1. AlCaF₆Li (LiCAF): r2SCAN0 band gap by r2SCAN0 11.51 eV; vs experiment: optical gap 10.7 eV (optical absorption edge)
2. CaCoO₁₂P₃Ti in R3c: r²SCAN calculated least direct gap 1.12 eV
3. TlCa7Ag16Se16 in P-3m1: r2SCANh energy of formation -0.94 eV/atom
4. wolframite-type MgO₄W (010) in P2/c, against: Si: HSE06, as a correction to r2SCAN+rVV10 ionisation energy by HSE06 8.04 eV, electron affinity by HSE06 3.17 eV
5. BLi in P6₃/mmc: r²SCAN energy of formation -0.21 eV/atom
6. La3Cu4Sn4 in Immm: r²SCAN volume 22.9 Å³/atom
7. Bi₄Sr₃ (114) in Cmcm: r²SCAN work function 3.48 eV
8. Ca₂La₂MgO₁₂Ti₃ in P1: r²SCAN depth of the self-trapped hole's level 1.79 eV, hole self-trapping energy 0.62 eV
9. Mn₃O₈P₂ (011) in P2₁/c: r2SCAN+U adsorption energy of H2O on a metal or metalloid ion -1.14 eV, adsorption energy of CO on a metal or metalloid ion -0.53 eV, adsorption energy of CO on a metal or metalloid ion less that of H2O 0.61 eV
10. BaCdSe₄Si in Ama2: an optimally tuned hybrid with spin-orbit coupling calculated band gap 3.82 eV
11. Ho2Mn2O7 in Fd-3m: HSE (remark: 4f levels left out) calculated least direct gap 2.72 eV
12. Ag8V7TcF48 in P-1: r²SCAN volume 14.0 Å³/atom
13. Hf₂N₃Ti in I4/mmm, B interstitial: r²SCAN volume that one added B atom takes up 11.8 Å³, change of the cell's net moment with one B atom added 0.00 μB
14. Ba2Cu2HfSe5 in C2/m: r²SCAN electronic permittivity by r2SCAN 8.35
15. AsCuPb in P4/nmm: r²SCAN energy of formation 0.03 eV/atom
16. MgIrO4 in P2/c: a learned potential, on slabs that it relaxed and DFT didn't mean surface energy of the equilibrium shape, from slabs that a learned potential relaxed and DFT didn't 1.055 J/m², share of the equilibrium shape on its main form of face, from slabs that a learned potential relaxed and DFT didn't 25 %, flatness of the equilibrium shape, from slabs that a learned potential relaxed and DFT didn't 1.05, elongation of the equilibrium shape, from slabs that a learned potential relaxed and DFT didn't 1.39, sphericity of the equilibrium shape, from slabs that a learned potential relaxed and DFT didn't 0.93